HSE06-D3(BJ)//r2SCAN+rVV10 predicts that the reaction SiH3Cl(g) → SiH3* + Cl* (dissociative adsorption) at the two atoms of one dimer (bare Si and bare Si) on otherwise H-covered Si(001)-2×1 (2.36 nm² cell) (remark: not checked against measurements) has an adsorption energy before reaction (negative if bound) of -0.61 eV and a ΔE_rxn from the separated reactants to the product of -2.61 eV.

RPBE//r2SCAN+rVV10 predicts that the reaction N-H* + InMe3 → N-InMe2* + CH4 (first ligand exchange) on α-cristobalite SiO2(101) slab with 4.9 surface NH2 sites per nm² (A_cell = 1.63 nm²) (remark: not checked against measurements; the surface is metastable, as it has a lower form) has a reactant adsorption energy (negative if bound) of -0.21 eV, a net energy change from isolated reactants to isolated products of -0.39 eV, an overall reaction energy at the most favourable site found (isolated reactants → isolated products) of -0.64 eV, a reaction energy ΔEr before product desorption, referenced to the separated reactants of -0.26 eV and a gaseous product desorption energy of -0.13 eV.